DFT results

r²SCAN predicts that MoTiN in P3m1, no. 156 has an atomic volume of 12.1 Å3/atom.